DFT results

DFT-r2SCAN predicts that HfMoN (P4/nmm) (remark: the crystal is unstable) has an energy liberated by reaction with solid Al of 1.62 eV per Al atom.